First-principles data

formula & symmetry & case & functional & remark & result \\
\hline
GaN & - & vacancy–lithium complex (V(N)–Li(Ga)), charge 0, spin 1/2, about Cs symmetry, nucleus: Ga with 3 N at 1.89 to 1.90 Å, 3.47 Å from the atom with the most spin & HSE06 hybrid DFT & this charge is never the stable one & C_Q(⁶⁹Ga) 84.8 MHz; η_EFG 0.07; site spin magnetisation (Voronoi-cell integration) 0.157 electrons; s-projected spin magnetization within the atom's PAW sphere 0.004 electrons; PAW-sphere p spin population of the atom 0.039 electrons; integrated d spin density inside the atomic PAW sphere 0.008 electrons \\
β-Ga2O3 & #12 & antimony-for-gallium substitution, charge +1, spin 1/2, on the Ga site with 6 O at a mean 2.00 Å, about Cs symmetry, nucleus: Ga with 4 O at 1.82 to 1.86 Å, 3.37 Å from the atom with the most spin, mean of 2 alike & PBEsol on HSE06 geometries & this charge is never the stable one & C_Q(⁶⁹Ga) 17.3 MHz; site spin magnetisation (Voronoi-cell integration) 0.007 electrons \\
m-ZrO2 & - & gallium–chlorine complex (Ga(Zr)–Cl(O)), charge -1, spin 1/2, on the O site with 3 Zr at a mean 2.09 Å, about C1 symmetry, nucleus: Ga with 5 O at 1.90 to 2.11 Å and 1 Cl at 2.34 Å, part of the defect, 4.63 Å from the atom with the most spin & HSE06 hybrid DFT & this charge is never the stable one; the sign means little, as η is near 1 & C_Q(⁶⁹Ga) -14.4 MHz; η_EFG 0.93 \\
InGaZnO4 & #10 & rhodium-for-gallium substitution, Ga and Zn ordered in rows, charge -1, spin 1/2, about Cs symmetry, nucleus: Ga with 5 O at 1.87 to 2.15 Å, 5.51 Å from the atom with the most spin & PBEsol on HSE06 geometries & - & C_Q(⁶⁹Ga) 6.54 MHz; site spin magnetisation (Voronoi-cell integration) 0.001 electrons \\
AlN & - & gallium–calcium complex (Ga(Al)–Ca(Al)), charge +1, spin 1, about C1 symmetry, nucleus: Ga with 4 N at 1.92 to 1.95 Å, part of the defect, 1.95 Å from the atom with the most spin & HSE06 hybrid DFT & - & C_Q(⁶⁹Ga) 21.8 MHz; η_EFG 0.26; site spin magnetisation (Voronoi-cell integration) -0.007 electrons; s-projected spin magnetization within the atom's PAW sphere -0.005 electrons; PAW-sphere p spin population of the atom -0.010 electrons; integrated d spin density inside the atomic PAW sphere 0.009 electrons \\
θ-Al2O3 & #12 & magnesium–gallium complex (Mg(Al)–Ga(Al)), charge +1, spin 1, on the Al site with 4 O at a mean 1.77 Å and the Al site with 6 O at a mean 1.93 Å, about C1 symmetry, nucleus: Ga with 4 O at 1.81 to 1.85 Å, part of the defect, 4.24 Å from the atom with the most spin & r²SCAN on HSE06 geometries & - & C_Q(⁶⁹Ga) 17.0 MHz; site spin magnetisation (Voronoi-cell integration) -0.001 electrons \\
rutile GeO2 & - & vacancy–gallium complex (V(O)–Ga(Ge)), charge 0, spin 1/2, about Cs symmetry, nucleus: Ga with 5 O at 1.86 to 1.95 Å, part of the defect, 2.95 Å from the atom with the most spin & PBEsol on HSE06 geometries & this charge is never the stable one & C_Q(⁶⁹Ga) 24.2 MHz; site spin magnetisation (Voronoi-cell integration) 0.072 electrons \\